Simulation summary

orthorhombic Sr2As2S5 (Pca2_1, #29) / r2SCAN meta-GGA / electron effective mass along b: 0.32 m_0 / electron effective mass along [001]: 0.46 m_0 / m_e*[100]: 0.46 m_0
monoclinic BaAs (C2/m, #12) / r²SCAN+rVV10 shifted to the HSE06 gap / index of refraction for b-polarized light (589 nm): 3.03 / refractive index n for 589 nm light polarised almost normal to the a–b plane: 3.13 / refractive index at 589 nm in a direction 4° from the a axis: 3.57
Pd4Pt4Cu (I4/mmm) / r2SCAN meta-GGA / 4d orbital population per Pd atom (occupied states): 9.2 / band center ε_4d − E_F of occupied Pd states: -2.77 eV / 5d orbital population per Pt atom (occupied states): 9.0 / band center ε_5d − E_F of occupied Pt states: -3.13 eV / 3d orbital population per Cu atom (occupied states): 9.8 / band center ε_3d − E_F of occupied Cu states: -2.08 eV
rhombohedral Ba8Ag3Au (R-3m, #166) / r²SCAN+rVV10 / 5p orbital population per Ba atom (occupied states): 6.0 / band center ε_5p − E_F of occupied Ba states: -14.64 eV / 4d orbital population per Ag atom (occupied states): 9.9 / band center ε_4d − E_F of occupied Ag states: -5.27 eV / 5d orbital population per Au atom (occupied states): 9.8 / band center ε_5d − E_F of occupied Au states: -4.93 eV
monoclinic Eu2V2O7 (C2/m, #12) / r2SCAN meta-GGA / formation energy per atom: -3.03 eV/atom
orthorhombic ScZrPdAu (Pmm2, #25) / r2SCAN meta-GGA / plasma frequency: 3.61 eV / rms Fermi velocity ⟨v_F²⟩^(1/2): 3.67 ×10⁵ m/s / resistivity–mean free path product (ρλ): 15.2 ×10⁻¹⁶ Ω m² / smallest intraband plasma frequency: 2.58 eV / maximum plasma energy ħω_p: 4.56 eV / electrical resistivity times electron mean free path (ρ·λ) for transport along the best axis: 10.4 ×10⁻¹⁶ Ω m²
L12 Mn3Ir (Pm-3m, #221) / r2SCAN meta-GGA / unscreened free-carrier plasma energy ħω_p: 4.31 eV / lowest plasmon frequency: 21.22 eV / percentage of solar radiation absorbed by an opaque slab: 41 % / luminous transmittance T_lum for a 10 nm thin film: 14 % / average interband dielectric loss factor ε″ over the 800–2500 nm band: 26
TaNb3Mo4 (Pmmm) / r2SCAN meta-GGA / total DOS at the Fermi energy calculated with SOC: 0.56 per eV per atom
hexagonal Ti4SiC2S (P-6m2, #187) / r2SCAN meta-GGA (remark: metallic, and in good metals electrons carry most of the heat) / carrier thermal conductivity at 300 K according to the Wiedemann–Franz law: 25 W/(m·K) / ratio of bulk modulus to shear modulus: 1.33 / v_l: 8.93 km s⁻¹ / v_t: 5.47 km s⁻¹ / average sound velocity: 6.04 km s⁻¹ / Debye temperature: 771 K / minimum lattice contribution to the thermal conductivity: 2.0 W/(m·K)
hexagonal Hf3NiIr2Al3 (P-62m, #189) / r2SCAN meta-GGA / bulk modulus B: 176 GPa
tetragonal Li4CdAl3 (P-4m2, #115) / r2SCAN meta-GGA / shortest Al–Al distance: 2.75 Å / shortest Li–Al distance: 2.75 Å / shortest Li–Cd distance: 2.77 Å / shortest Li–Li distance: 2.77 Å
tetragonal ZnHfN2 (I4_1/amd, #141) / r2SCAN meta-GGA / elastic stiffness constant C11: 405 GPa / elastic stiffness constant C12: 209 GPa / elastic stiffness constant C13: 146 GPa / elastic stiffness constant C33: 163 GPa / elastic stiffness constant C44: 127 GPa / elastic stiffness constant C66: 160 GPa